Simulation summary

largely disordered OsTl on amorphous HfO2 with 7 O/nm² between them; r2SCAN (remark: a learned potential made the glass; this method failed its lab check); effective workfunction Φ_eff: 5.123 eV
crystalline Zr3TiC4 on amorphous Al2O3 with 7 O/nm² between them; r2SCAN (remark: a learned potential made the glass; this method failed its lab check); effective workfunction Φ_eff: 4.444 eV
crystalline Ag on amorphous Al2O3; r2SCAN (remark: a learned potential made the glass; this method failed its lab check); effective workfunction Φ_eff: 4.334 eV
crystalline IrV gate electrode on amorphous HfSiO₄, with 2 O/nm² at the interface; r2SCAN (remark: a learned potential made the glass; this method failed its lab check); effective workfunction Φ_eff: 4.754 eV
HfV on amorphous HfO2; r2SCAN (remark: a learned potential made the glass; this method failed a lab check: effective work function on HfO₂); effective workfunction Φ_eff: 3.623 eV
Fe on amorphous HfO2; r2SCAN (remark: a learned potential made the glass; this method failed a lab check: effective work function on HfO₂); effective workfunction Φ_eff: 4.154 eV
crystalline NbW on amorphous HfO2 with 2 O/nm² between them; r2SCAN (remark: a learned potential made the glass; this method failed its lab check); effective workfunction Φ_eff: 4.004 eV
largely disordered PtSc on amorphous HfO2; r2SCAN (remark: a learned potential made the glass; this method failed its lab check); effective workfunction Φ_eff: 3.654 eV
Au₃Fe gate electrode on amorphous HfO₂; r2SCAN (remark: a learned potential made the glass; this method failed a lab check: effective work function on HfO₂); effective workfunction Φ_eff: 4.706 eV
crystalline W gate electrode on amorphous HfSiO₄, with 7 O/nm² at the interface; r2SCAN (remark: a learned potential made the glass; this method failed its lab check); effective workfunction Φ_eff: 4.582 eV
largely disordered CaNb on amorphous HfO2; r2SCAN (remark: a learned potential made the glass; this method failed its lab check); effective workfunction Φ_eff: 3.333 eV
Mo₃Hf gate electrode on amorphous Al₂O₃; r2SCAN (remark: a learned potential made the glass; this method failed a lab check: effective work function on HfO₂); effective workfunction Φ_eff: 3.912 eV